TiMo in R-3m, at 6 GPa by GGA-PBEsol -> density of states within about 0.2 eV of the Fermi energy 1.223 states/eV per atom, mean Fermi velocity ⟨v_F⟩ 4.378 10⁵ m/s
trigonal Zn₈S₇Se in P3m1, under uniaxial strain of +3% in the [0001] direction, other dimensions fixed by LDA -> calculated min. direct gap 1.333 eV